PBE+D3(BJ) run on PbBi6Te10 (R-3m, No. 166), -0.75% biaxial strain parallel to (0001) finished: energy relative to the unstrained cell = 0.887 meV/atom, mean in-plane stress, positive in tension = -0.503 GPa
DFT-PBEsol run on ordered SrZr0.5Ti0.5O3 (I4/m, No. 87), -1% uniaxial strain parallel to [001] finished: energy relative to the unstrained cell = 1.181 meV/atom, uniaxial stress, positive in tension = -3.041 GPa